DFT results

crystal  case  method  remark  result
amorphous InGaZnO4 generated with a cooling rate of 3 K/ps  O atom (bonded to 2 In and 1 Ga; 3.97 Å from the defect) at interstitial H (charge +1; as a hydroxyl; nearest metals Zn at 2.4 Å, In at 2.7 Å, Zn at 2.9 Å, Ga at 3.0 Å and Zn at 3.0 Å)  r²SCAN  not checked against measurements; a learned potential made the glass; includes a lasting rearrangement of the glass; without the cell's charged background, about 0.2 eV higher per unit of positive charge; with the core hole its sign may differ  initial-state O 1s binding-energy shift (relative to its element's mean in the defect-free film) 0.10 eV; initial-state O 1s binding-energy shift (relative to the same atom without the defect) 0.05 eV
amorphous In-Ga-Zn oxide (In:Ga:Zn = 3:1:1)  O atom (bonded to 4 In; 3.45 Å from the defect) at an O vacancy (charge 0; the missing O was bonded to 3 In and 1 Ga; nearest metals In at 2.1 Å, In at 2.1 Å, Ga at 2.2 Å, In at 2.4 Å and In at 2.6 Å)  r²SCAN  not checked against measurements; a learned potential made the glass; it may ionize in a larger cell; with the core hole its sign may differ  initial-state O 1s binding-energy shift (relative to its element's mean in the defect-free film) -0.36 eV; initial-state O 1s binding-energy shift (relative to the same atom without the defect) 0.13 eV
amorphous In2O3 (a-In2O3)  O atom (bonded to 3 In; 2.84 Å from the defect) at interstitial H (charge +1; as a hydroxyl; nearest metals In at 2.6 Å, In at 2.6 Å, In at 2.8 Å, In at 2.8 Å and In at 3.5 Å)  r²SCAN  not checked against measurements; a learned potential made the glass; without the cell's charged background, about 0.2 eV higher per unit of positive charge; with the core hole its sign may differ  initial-state O 1s binding-energy shift (relative to its element's mean in the defect-free film) -0.01 eV; initial-state O 1s binding-energy shift (relative to the same atom without the defect) 0.01 eV
non-crystalline In-Ga oxide of metal composition In:Ga = 1:5  O atom (bonded to 2 Ga; to 3 Ga without the defect; 2.45 Å from the defect) at interstitial H (charge -1; as H on metal; nearest metals Ga at 1.6 Å, Ga at 2.0 Å, Ga at 2.4 Å, In at 3.1 Å and Ga at 3.2 Å)  r²SCAN  not checked against measurements; a learned potential made the glass; usually not the lowest form at this charge; without the cell's charged background, about 0.2 eV higher per unit of positive charge; with the core hole its sign may differ  initial-state O 1s binding-energy shift (relative to its element's mean in the defect-free film) -0.71 eV; initial-state O 1s binding-energy shift (relative to the same atom without the defect) -0.21 eV
amorphous InGaZnO_x (In/Ga/Zn molar ratio 1/3/6)  O atom (bonded to 2 Ga and 1 Zn; 3.40 Å from the defect) at an O vacancy holding one H (charge -1; as H on metal; the missing O was bonded to 1 Ga and 3 Zn; nearest metals Zn at 1.4 Å, Zn at 1.4 Å, Zn at 1.6 Å, Zn at 3.4 Å and Zn at 3.4 Å)  r²SCAN  not checked against measurements; a learned potential made the glass; metals trap two of the electrons, and in HSE06 such forms are almost never as stable as charge +1; without the cell's charged background, about 0.2 eV higher per unit of positive charge; with the core hole its sign may differ  initial-state O 1s binding-energy shift (relative to its element's mean in the defect-free film) -0.44 eV; initial-state O 1s binding-energy shift (relative to the same atom without the defect) -0.09 eV
amorphous InGaZnO_x (In/Ga/Zn molar ratio 3/2/1)  O atom (bonded to 2 In, 1 Ga and 1 Zn; 3.71 Å from the defect) at an O vacancy (charge 0; the missing O was bonded to 3 In and 1 Ga; nearest metals Ga at 1.4 Å, In at 1.8 Å, In at 2.3 Å, In at 2.9 Å and Ga at 3.7 Å)  r²SCAN  not checked against measurements; a learned potential made the glass; the structure isn't a minimum in HSE06; with the core hole its sign may differ  initial-state O 1s binding-energy shift (relative to its element's mean in the defect-free film) 0.26 eV; initial-state O 1s binding-energy shift (relative to the same atom without the defect) -0.12 eV
amorphous InGaZnO_x (In/Ga/Zn molar ratio 3/1/2)  O atom (bonded to 2 In and 2 Zn; 1.90 Å from the defect) at interstitial H (charge -1; as a hydroxyl; nearest metals Zn at 2.3 Å, Zn at 2.5 Å, In at 2.6 Å, In at 2.6 Å and In at 2.9 Å)  r²SCAN  not checked against measurements; a learned potential made the glass; it may ionize in a larger cell; metals trap two of the electrons, and in HSE06 such forms are almost never as stable as charge +1; without the cell's charged background, about 0.2 eV higher per unit of positive charge; with the core hole its sign may differ  initial-state O 1s binding-energy shift (relative to its element's mean in the defect-free film) 0.45 eV; initial-state O 1s binding-energy shift (relative to the same atom without the defect) 0.30 eV
amorphous InGaZnO_x (In/Ga/Zn molar ratio 2/1/2)  O atom (neighbours Zn at 1.93 Å (which has 5 O), Zn at 1.95 Å (4 O), Zn at 1.97 Å (4 O)), defect-free, melt-quenched sample 4  r²SCAN  not checked against measurements; a learned potential made the glass  initial-state O 1s binding-energy shift (relative to its element's mean in the defect-free film) 0.10 eV
non-crystalline In-Ga oxide of metal composition In:Ga = 1:2  O atom (bonded to 2 In and 1 Ga; 2.82 Å from the defect) at an O vacancy (charge 0; the missing O was bonded to 1 In and 2 Ga; nearest metals Ga at 1.4 Å, Ga at 2.0 Å, In at 2.1 Å, Ga at 3.4 Å and Ga at 3.4 Å)  r²SCAN  not checked against measurements; a learned potential made the glass; with the core hole its sign may differ  initial-state O 1s binding-energy shift (relative to its element's mean in the defect-free film) -0.21 eV; initial-state O 1s binding-energy shift (relative to the same atom without the defect) 0.17 eV
amorphous InGaZnO_x (In/Ga/Zn molar ratio 4/1/1)  O atom (bonded to 2 In and 1 Ga; 2.48 Å from the defect) at an O vacancy holding one H (charge +1; as H on metal; the missing O was bonded to 2 In, 1 Ga and 1 Zn; nearest metals Ga at 2.0 Å, Zn at 2.2 Å, In at 2.4 Å, In at 2.6 Å and In at 2.8 Å)  r²SCAN  not checked against measurements; a learned potential made the glass; without the cell's charged background, about 0.2 eV higher per unit of positive charge; with the core hole its sign may differ  initial-state O 1s binding-energy shift (relative to its element's mean in the defect-free film) 0.34 eV; initial-state O 1s binding-energy shift (relative to the same atom without the defect) 0.28 eV
amorphous InGaZnO_x (In/Ga/Zn molar ratio 2/1/1)  O atom (bonded to 2 In and 1 Ga; 2.81 Å from the defect) at interstitial H (charge +1; as a hydroxyl; nearest metals Ga at 2.5 Å, In at 2.6 Å, In at 2.6 Å, Zn at 2.8 Å and In at 2.9 Å)  r²SCAN  not checked against measurements; a learned potential made the glass; without the cell's charged background, about 0.2 eV higher per unit of positive charge; with the core hole its sign may differ  initial-state O 1s binding-energy shift (relative to its element's mean in the defect-free film) 0.07 eV; initial-state O 1s binding-energy shift (relative to the same atom without the defect) 0.27 eV
amorphous InGaZnO_x (In/Ga/Zn molar ratio 1/1/4)  O atom (bonded to 1 In and 3 Zn; 3.95 Å from the defect) at interstitial H (charge -1; as a hydroxyl; nearest metals Zn at 2.4 Å, Zn at 2.5 Å, Ga at 2.5 Å, Ga at 2.8 Å and In at 3.2 Å)  r²SCAN  not checked against measurements; a learned potential made the glass; it may ionize in a larger cell; metals trap two of the electrons, and in HSE06 such forms are almost never as stable as charge +1; includes a lasting rearrangement of the glass; without the cell's charged background, about 0.2 eV higher per unit of positive charge; with the core hole its sign may differ  initial-state O 1s binding-energy shift (relative to its element's mean in the defect-free film) -0.06 eV; initial-state O 1s binding-energy shift (relative to the same atom without the defect) -0.16 eV